Calculated properties

When Mn substituting for Ru at the Σ5 (210)[001] symmetric tilt grain boundary in CsCl-type RuAl (0.84 solute atoms per nm²) is calculated with RPBE (remark: not checked against measurements), the lowest segregation energy relative to the same kind of site in bulk RuAl (negative if bound) is -0.59 eV.